Computed values

r2SCAN+D3(BJ) run on C5H4N2O3S2 in P-1, triclinic, -1.2% biaxial strain in the (001) plane (remark: doubtful) finished: hole mass (harmonic mean over directions) = 1.795 m_e
rVV10 run on alpha-krypton difluoride, at 2 GPa (remark: doubtful) finished: hole mass (harmonic mean over directions) = 2.406 m_e
BEEF-vdW run on Cs2MoOBr5 in I4mm, tetragonal finished: hole mass (harmonic mean over directions) = 2.539 m_e, largest spin moment on one atom = 0.836 μB
DFT (LDA) run on C10H14O4Pt in P-1, triclinic (remark: doubtful) finished: hole mass (harmonic mean over directions) = 2.146 m_e
DFT-r2SCAN run on BaCaMg4P4 in Cmme finished: hole mass (harmonic mean over directions) = 0.537 m_e
DFT (LDA) run on Sr4Sb2Se in I4/mmm, tetragonal finished: hole mass (harmonic mean over directions) = 0.226 m_e
DFT-r2SCAN run on K4LiCuAsP in Cm, monoclinic (remark: doubtful) finished: hole mass (harmonic mean over directions) = 2.081 m_e
DFT-r2SCAN run on Ca2ScTaO6 in Fm-3m (remark: doubtful) finished: hole mass (harmonic mean over directions) = 1.283 m_e
SCAN run on In5AlP5As in P3m1, on the lattice of Ga5AlP5As finished: hole mass (harmonic mean over directions) = 0.286 m_e
DFT-r2SCAN run on K2ZrF4Br2 in I4/mmm, tetragonal (remark: doubtful) finished: hole mass (harmonic mean over directions) = 0.873 m_e
r2SCAN+D4 run on C16H2Br2F10N4 in P-1, triclinic, at 6 GPa finished: hole mass (harmonic mean over directions) = 2.056 m_e
DFT-r2SCAN run on BaAg2HfTeS2Se in P1, triclinic (remark: doubtful) finished: hole mass (harmonic mean over directions) = 0.705 m_e